First-principles data

Calculations on a (10-10) slab of VNiGa (P6₃/mmc) (10.7 Å film) with GGA-PBEsol yield a density of states within about 0.2 eV of the Fermi energy of 0.941 states/eV per atom.
With r²SCAN, we obtain for a (110) slab of MgLa₂Al (P4/mmm) (5.3 Å film) a density of states within about 0.2 eV of the Fermi energy of 0.878 states/eV per atom.
Calculations on a (110) slab of Sc₅Ru₄Au (P4/mmm) (4.5 Å film) with HSE (remark: doubtful) yield a density of states within about 0.2 eV of the Fermi energy of 0.484 states/eV per atom.
Calculations on a (11-20) slab of Ru₂BiO₆ (P-31m) (10.4 Å film) with BLYP yield a density of states within about 0.2 eV of the Fermi energy of 0.793 states/eV per atom.
Calculations on a (001) slab of CoNiSi (Pnma) (14.0 Å film) with LDA yield a density of states within about 0.2 eV of the Fermi energy of 0.909 states/eV per atom.
Calculations on the (100) surface of YRh2Ga2 (P4/nmm) (6.3 Å film) with r²SCAN yield a density of states within about 0.2 eV of the Fermi energy of 0.441 states/eV per atom.
Calculations on a (110) slab of TaW₅Mo₄ (P4/mmm) (4.5 Å film) with r²SCAN (remark: doubtful) yield a density of states within about 0.2 eV of the Fermi energy of 1.030 states/eV per atom.
With r²SCAN, we obtain for a (100) slab of palladium silicide (P4/nmm) (5.6 Å film) a density of states within about 0.2 eV of the Fermi energy of 0.432 states/eV per atom.
With r²SCAN, we obtain for Mg₂PdBi (P4/mmm) a density of states within about 0.2 eV of the Fermi energy of 0.373 states/eV per atom.
Calculations on a (10-10) slab of BaNi₃ (R-3m) (11.7 Å film) with r²SCAN yield a density of states within about 0.2 eV of the Fermi energy of 0.994 states/eV per atom.
With r²SCAN+rVV10, we obtain for a (010) slab of iron dinitride (Pnnm) (9.1 Å film) a density of states within about 0.2 eV of the Fermi energy of 0.265 states/eV per atom, a spin polarization around the Fermi energy of -10.96 % and a maximum site-projected spin moment of 2.251 μB.
Calculations on HfPdIn (P-62m) with HSE yield a density of states within about 0.2 eV of the Fermi energy of 0.312 states/eV per atom.
With GGA-PBEsol, we obtain for the (100) surface of Ba2SrAg (Pnma) (12.7 Å film) a density of states within about 0.2 eV of the Fermi energy of 1.277 states/eV per atom.
With LDA, we obtain for a (010) slab of NbRh (P2₁/m) (13.6 Å film) a density of states within about 0.2 eV of the Fermi energy of 0.969 states/eV per atom.
Calculations on a (001) slab of TiPdP (Pnma) (10.9 Å film) with GGA-PBEsol yield a density of states within about 0.2 eV of the Fermi energy of 0.924 states/eV per atom.
Calculations on a (10-10)-oriented film of Y₃PTe₂ (about 11 Å thick (on the ordered crystal's own axes), with S for the outermost Te) with HISS yield a density of states within about 0.2 eV of the Fermi energy of 0.445 states/eV per atom.
With N12, we obtain for the (101) surface of PtAuSn4 (P4/mmm) (15.2 Å film) (remark: doubtful) a density of states within about 0.2 eV of the Fermi energy of 0.465 states/eV per atom.
With rev-vdW-DF2, we obtain for NbRh₂Al₃ (P4/mmm) a density of states within about 0.2 eV of the Fermi energy of 0.386 states/eV per atom.
With GGA-PBEsol, we obtain for a (110) slab of PbFe₂SnO₆ (Pmn2₁) (8.9 Å film) (remark: not the ground state) a density of states within about 0.2 eV of the Fermi energy of 0.448 states/eV per atom, a spin polarization around the Fermi energy of -66.51 % and a maximum site-projected spin moment of 3.425 μB.
Calculations on a (110) slab of TaW₅ (C2/m) (12.0 Å film) with HSE yield a density of states within about 0.2 eV of the Fermi energy of 0.440 states/eV per atom.
With LDA, we obtain for a (100) film of BaAu2InSn (about 9 Å thick, with Ag for the outermost Au) (remark: doubtful) a density of states within about 0.2 eV of the Fermi energy of 0.456 states/eV per atom.
With r²SCAN, we obtain for a (010) slab of Sc₃P₂ (Pnma) (3.7 Å film) a density of states within about 0.2 eV of the Fermi energy of 1.534 states/eV per atom.
With r²SCAN, we obtain for a (100)-oriented film of Co₂PtSi₂ (about 13 Å thick (on the ordered crystal's own axes)) a density of states within about 0.2 eV of the Fermi energy of 0.699 states/eV per atom.
With r²SCAN, we obtain for FeCo₅ (Cmmm) a density of states within about 0.2 eV of the Fermi energy of 0.606 states/eV per atom, a spin polarization around the Fermi energy of -57.68 % and a maximum site-projected spin moment of 2.959 μB.